DFT results

C2/m NbTe2(20-1) on F-43m SiC(110) by r²SCAN+rVV10 -> shortest interatomic distance across the interface 2.26 Å, interfacial dipole -0.05 eV
largely disordered AuCd/a-HfO2, with 2 O/nm² at the interface by r2SCAN (remark: a learned potential made the glass; this method failed its lab check) -> Φ_m,eff 4.798 eV
Hg0.1875Cd0.8125S0.5625Te0.4375/GaSb on GaSb(110) by HSE06 + SOC (remark: this method failed a lab check: barrier for electrons) -> conduction-band edge of GaSb above that of Hg0.1875Cd0.8125S0.5625Te0.4375 0.601 eV
AuAl2 on 6H-SiC(0001) by r2SCAN -> interface energy 1.93 J/m²
MgIr2/AlP(001) by r2SCAN -> interface energy 0.67 J/m²
CaF2(110) deposited on Sb2S3(100) by r²SCAN+rVV10 -> work of separation 0.28 J/m², shortest interatomic distance across the interface 2.81 Å, interfacial dipole -0.51 eV
GaN channel with an a-Nd0.7Ta0.3O1.8 dielectric by dielectric-dependent PBE0 (remark: a learned potential made the glass; 4f levels left out) -> calculated band-gap energy of the gate insulator 5.537 eV
ZnTe(110) with a Tc(10-10) overlayer by r²SCAN+rVV10 with HSE06 band edges (remark: this method failed a lab check: a barrier's change between two metals on one substrate) -> Schottky barrier height for electrons 0.87 eV, Schottky barrier height for holes 1.16 eV